Simulation summary

HSE06 predicts that an In–Ta defect pair (In_{Hf}–Ta_{Hf}) in monoclinic hafnium(IV) oxide (charge +1, spin 1/2, about C1 symmetry, nucleus: Hf with 7 O at 2.03 to 2.20 Å, 2.14 Å from the atom with the most spin) has a local spin population from Voronoi analysis of -0.014 electrons, a s-projected spin magnetization within the atom's PAW sphere of -0.001 electrons, an atomic p spin population ρ_p (PAW sphere) of -0.001 electrons and a d contribution to the site's PAW-sphere spin magnetisation of -0.014 electrons.